gaseous TiHI3 by PBE0-D3(BJ) -> Ti-H bond length (central atom to ligand) 1.658 Å, Ti-I bond length (central atom to ligand) 2.525 Å, q(Ti) of the central atom, IAO 0.93 e, Q_Bader of the central Ti 1.74 e